Computed values

HF-exposed a-HfO₂ (initially 6.7 OH/nm²), HF uptake 5.0 nm⁻², 1.20 nm² cell; r2SCAN+rVV10 (remark: a rebuilt layer, which a real surface needn't reach; one patch of a glass that a learned potential made); mean Bader charge before the modification (surface O bonded to 1 H of the added atoms) -1.30 e; mean Bader charge after the modification (surface O bonded to 1 H of the added atoms) -1.27 e; mean length of the intact back bonds to Hf before the modification (surface O bonded to 1 H of the added atoms) 2.133 Å; mean length of the intact back bonds to Hf after the modification (surface O bonded to 1 H of the added atoms) 2.213 Å